When substitutional O (O_Au) in the off-centre configuration in gold (Fm-3m, No. 225) is calculated with r2SCAN (remark: not checked against measurements), the formation energy above that of the most favorable O site is 0.12 eV.